Calculations on the gas-phase dissociative ionization e⁻ + CrOBr2 → CrOBr⁺ + Br + 2 e⁻ with r²SCAN-D4//ωB97X-D3(BJ) (remark: not checked against measurements; a ground state's spin is unsure) yield a reaction threshold energy from thermochemistry at 0 K of 12.27 eV.
Calculations on the IrOCl$_2$⁺ + Cl + 2e⁻ channel in electron ionization of gaseous IrOCl$_3$ with CCSD(T)//ωB97X-D3(BJ) (remark: not checked against measurements; some of this molecule's thresholds have a large triples correction) yield a reaction threshold energy from thermochemistry at 0 K of 11.64 eV.
Calculations on the O$_2$CH⁻ + ZnCl fragmentation channel in DEA to gaseous ZnCl(O$_2$CH) with r²SCAN-D4//ωB97X-D3(BJ) (remark: not checked against measurements) yield a reaction threshold energy from thermochemistry at 0 K of 0.90 eV.
With PBE0-D3(BJ)//ωB97X-D3(BJ), we obtain for the gas-phase ion-pair formation e⁻ + CuCp(N2) → CuCp⁻ + N2⁺ + e⁻ (remark: not checked against measurements; a structure keeps a stray imaginary mode) a reaction threshold energy from thermochemistry at 0 K of 16.03 eV.